Formula	Space group	System	Method	Remark	Result
monoclinic La2Pt2Ge3	P2_1/m, #11	As(Ge) (3-fold site), 1 in 12	SOGGA	-	density of states within about 0.4 eV of the Fermi level 0.415 states/eV per atom
cubic Ba2MgBiO6	Fm-3m, #225	Cd(Mg), 1 in 4	optB88-vdW	-	density of states within about 0.4 eV of the Fermi level 0.774 states/eV per atom
orthorhombic Y2Co4GaGe3	C222, #21	Sn(Ge) (4-fold site), 1 in 9	DFT-LDA	-	density of states within about 0.4 eV of the Fermi level 0.808 states/eV per atom
Ti7RhAl4C4	Aem2	far pair	SCAN	-	density of states within about 0.4 eV of the Fermi level 0.553 states/eV per atom
monoclinic Zr5AlPb2	C2/c, #15	Ga(Al), 1 in 4	DFT (PBEsol)	-	density of states within about 0.4 eV of the Fermi level 0.952 states/eV per atom
monoclinic ZrTi3Pt4Si4	Pm, #6	-	r2SCAN meta-GGA	-	density of states within about 0.4 eV of the Fermi level 0.358 states/eV per atom
orthorhombic Li3AgO4	Pmmm, #47	-	HSE06 hybrid DFT	-	density of states within about 0.4 eV of the Fermi level 0.150 states/eV per atom
Zr3TaWC5	Cm	neutral Zr vacancy (site 2 of 3), 30-atom cell	DFT (PBEsol)	-	density of states within about 0.4 eV of the Fermi level 0.365 states/eV per atom
Ti2Ru3Ni2Al3	P4mm	Pt substituting for Ni (next to 4 Al, 4 Ni, 2 Ru and 4 Ti), 1 in 8	r2SCAN meta-GGA	-	density of states within about 0.4 eV of the Fermi level 0.349 states/eV per atom
cubic NbIrNi4	F-43m, #216	Ir(Nb) (q = 0), 24-atom cell	HSE06 hybrid DFT	-	density of states within about 0.4 eV of the Fermi level 0.392 states/eV per atom; spin polarisation near the Fermi level -10.57 %; net spin moment of the cell 12.47 μB; largest spin moment on one atom 0.787 μB
tetragonal Nb3Mo	P4/mmm, #123	V(Mo) (q = 0), 32-atom cell	HSE06 hybrid DFT	-	density of states within about 0.4 eV of the Fermi level 0.951 states/eV per atom
rhombohedral Ta2NbWC3	R3m, #160	Cr(Nb), 1 in 4	HSE06 hybrid DFT	-	density of states within about 0.4 eV of the Fermi level 0.296 states/eV per atom; spin polarisation near the Fermi level 3.03 %; net spin moment of the cell 2.128 μB; largest spin moment on one atom 2.490 μB
hexagonal Sc3GeN2	P6_3/mmc, #194	-	r2SCAN+D3(BJ)-ATM	-	density of states within about 0.4 eV of the Fermi level 0.218 states/eV per atom
cubic HfZr3N	Pm-3m, #221	-	HSE12	-	density of states within about 0.4 eV of the Fermi level 0.615 states/eV per atom
TaNbCo3Al3	P4mm	neutral Ta-on-Nb antisite, 32-atom cell	r2SCAN+rVV10	-	density of states within about 0.4 eV of the Fermi level 0.601 states/eV per atom; spin polarisation near the Fermi level -7.56 %; net spin moment of the cell 13.92 μB; largest spin moment on one atom 1.435 μB
tetragonal Zr2ZnIn	P4/mmm, #123	-	HISS	-	density of states within about 0.4 eV of the Fermi level 0.669 states/eV per atom
monoclinic HfTaSn2S8	C2/m, #12	-	r2SCAN+SOC	-	density of states within about 0.4 eV of the Fermi level 0.222 states/eV per atom
triclinic In4Ga2N5As	P1, #1	Ga(In) (q = 0) (site 1 of 4), 24-atom cell	HSE06 hybrid DFT	-	density of states within about 0.4 eV of the Fermi level 0.058 states/eV per atom
ScNi8Au3	R3m	neutral Au vacancy (next to 1 Au, 12 Ni and 3 Sc), 36-atom cell	vdW-DF2	-	density of states within about 0.4 eV of the Fermi level 1.133 states/eV per atom
trigonal Nb2MoCN2	P3m1, #156	Pb(Nb) (next to 3 C and 3 N), 1 in 8	AM05	-	density of states within about 0.4 eV of the Fermi level 0.202 states/eV per atom
Zr2RuPt3Si4	P-4m2	neutral Ru-on-Pt antisite (4-fold site), 30-atom cell	HSE06 hybrid DFT	-	density of states within about 0.4 eV of the Fermi level 0.365 states/eV per atom
W5Mo	P4/mmm	V substituting for W (site 3 of 3), 1 in 20	DFT (PBEsol)	-	density of states within about 0.4 eV of the Fermi level 0.494 states/eV per atom
orthorhombic MgCuSb	Cmc2_1, #36	Sn(Sb), 1 in 8	TASK	-	density of states within about 0.4 eV of the Fermi level 0.104 states/eV per atom
trigonal CuPdAu7	P312, #149	-	DFT (PBEsol)	-	density of states within about 0.4 eV of the Fermi level 0.323 states/eV per atom; energy of mixing from Pd2Au7 and Cu2Au7 in the P-31m structure -4.655 meV/atom
Ba2Au3Ge	Pmm2	Pd substituting for Au (next to 3 Au), 16.7% Pd	r2SCAN meta-GGA	-	density of states within about 0.4 eV of the Fermi level 0.490 states/eV per atom
Hf2Mn3Fe	P63/mmc	-	r2SCAN meta-GGA	-	density of states within about 0.4 eV of the Fermi level 0.810 states/eV per atom; spin polarisation near the Fermi level -39.53 %; largest spin moment on one atom 3.271 μB
tetragonal AuSn5Sb4	I4/mmm, #139	Sn(Sb) (q = 0) (site 1 of 2), 30-atom cell	DFT (PBEsol)	-	density of states within about 0.4 eV of the Fermi level 0.492 states/eV per atom
A15 Ta3Au	-	Ag(Ta), 1 in 24	r2SCAN meta-GGA	doubtful: the average over energy may be far from the value at the Fermi level itself, and can even change the other way	density of states within about 0.4 eV of the Fermi level 0.919 states/eV per atom
tetragonal SrVNiAs2	I-4m2, #119	-	BLYP	-	density of states within about 0.4 eV of the Fermi level 0.540 states/eV per atom; spin polarisation near the Fermi level 44.04 %; largest spin moment on one atom 1.344 μB
tetragonal Ta2Ge	I4/mcm, #140	-	DFT (PBEsol)	-	density of states within about 0.4 eV of the Fermi level 0.600 states/eV per atom
BaPdN	P42/mmc	-	DFT (PBEsol)	-	density of states within about 0.4 eV of the Fermi level 0.410 states/eV per atom
La3GdCd12	P-6m2	-	r2SCAN meta-GGA	-	density of states within about 0.4 eV of the Fermi level 0.625 states/eV per atom; spin polarisation near the Fermi level -2.57 %; largest spin moment on one atom 7.322 μB; energy of mixing from GdCd3 and LaCd3 in the P63/mmc structure 5.212 meV/atom